Calculated properties

amorphous HfO2 with 6.7×10¹⁴ OH/cm², reaction O-H* + HfCp(NMe2)3 → O-Hf(C5H5)(NMe2)2* + HNMe2 (HfCp(NMe2)3 = (cyclopentadienyl)tris(dimethylamido)hafnium) at a full inhibitor layer of butylamine (bound by BuNH2 + OH* → C4H10N* + H2O; 4.2 per nm²), A = 1.19 nm², P = 10 Pa
functional: transition-state theory on rev-vdW-DF2//r2SCAN+rVV10
remark: not checked against measurements; a higher saddle may lie on the way; a spectator ligand has slipped on or left its metal; a surface atom is drawn up, over an unknown barrier; from a constrained structure, not a true saddle; one patch of a glass that a learned potential made; the separated products may be too high; the true top may be higher; with estimated vibrations
log10 of the site-normalised net rate (s⁻¹) at 150 °C, parallel reactions not considered: -37.7
log10 of the site-normalised net rate (s⁻¹) at 250 °C, parallel reactions not considered: -31.9
log10 of the site-normalised net rate (s⁻¹) at 350 °C, parallel reactions not considered: -27.9

short-circuited Al(111)/wurtzite GaN(0001)/Al(111) capacitor, 8 cation planes thick, fcc Al strained to fit the film, single domain
functional: PBEsol on r2SCAN+rVV10 geometries
remark: the same calculation in HSE06 missed its lab check; an electrode reconstructed; an interface reacted; sensitive to the k-mesh; in GaN, electron barriers came out too high and hole barriers too low
n-type Schottky barrier with polarisation pointing away from the interface: 0.40 eV
conduction-band offset from the electrode Fermi level (P toward the interface): 0.55 eV
Schottky barrier for holes Φ_Bp (P away from the contact): 1.52 eV
Φ_p (P pointing toward the interface): 1.37 eV

otherwise clean GaAs(001) with the β2(2×4) reconstruction, reaction H* → H(g) (desorption of a radical) at a surface Ga atom at the trench's edge, adjacent to a bare arsenic site, in-plane cell area 2.55 nm²
functional: rev-vdW-DF2//r2SCAN+rVV10
remark: not checked against measurements
desorption reaction energy: 1.81 eV

organosilicate glass (SiCOH) with CH3/Si = 2/3 (Si27C18O45H54 model), reaction Si-O + CH3OH → Si-OCH3 + H-O of one molecule with one Si-O bond, at one 1.63 Å bond picked for a low transition state and for a low product, with the attacked Si bonded to 4 O, and the leaving O to 2 Si at an angle of 126° to the bond, in the product
functional: r2SCAN+rVV10
remark: the glass is a bond-switching model
Si–O distance (attacked atom to leaving atom): 3.54 Å
separation between the Si under attack and the incoming molecule's O: 1.63 Å
r(O_mol···H_transferred): 2.09 Å
r(leaving O···transferred H): 0.97 Å

adsorbed cyclo-CH2CH2CH2CH2CH2CH2 on the (321) surface of molybdenum
functional: rev-vdW-DF2
d(C_ads–Mo_surf), shortest: 2.68 Å
d(H_ads–Mo_surf), shortest: 2.11 Å
d_C–C of the adsorbed species: 1.53 Å

otherwise clean Si(001)-(2×1) with rebonded SB step edges, reaction Cl* + H* → HCl(g) (recombinative desorption) at the two atoms of the upper terrace's last dimer (Si-Cl and Si-H), periodic surface cell, 4.73 nm²
functional: RPBE//r2SCAN+rVV10
remark: r2SCAN+rVV10 missed its lab check on barriers; a lower path may exist; no saddle was found; other bonds change too; the steps were kept buckled, though a level form with spins is lower in some methods
activation energy barrier (E_a): 2.28 eV
ΔE‡_overall, largest rise from any state to a subsequent one, desorption step included: 2.34 eV

adlayer of Cp on Si-terminated Mo3Si(110), cell cross-section 2.03 nm^2
functional: RPBE//rev-vdW-DF2
remark: not checked against measurements
E_form per adsorbate (mean, 0.5 nm⁻², reference states CH4(g), H2(g)): 6.85 eV
E_form per adsorbate (mean, 1.5 nm⁻², reference states CH4(g), H2(g)): 6.72 eV
E_form per adsorbate (mean, 2.0 nm⁻², reference states CH4(g), H2(g)): 6.71 eV
E_form per adsorbate (mean, 2.5 nm⁻², reference states CH4(g), H2(g)): 6.81 eV
E_form per adsorbate (mean, 3.0 nm⁻², reference states CH4(g), H2(g)): 6.93 eV
E_form per adsorbate (mean, 3.4 nm⁻², reference states CH4(g), H2(g)): 7.07 eV

C (Fd-3m), As on C's site next to interstitial C, charge 0, Cs symmetry, atom: the defect's C, with 3 C and 1 As as neighbours
functional: r2SCAN
remark: the defect's name may not fit its relaxed structure; the defect has a further local mode, which wasn't calculated
highest local vibrational mode (LVM) frequency with only this atom allowed to move: 1420 1/cm
single-atom vibrational frequency along the axis of intermediate stiffness with all other atoms frozen: 1144 1/cm
Einstein wavenumber along the softest principal axis (all other atoms fixed): 874 1/cm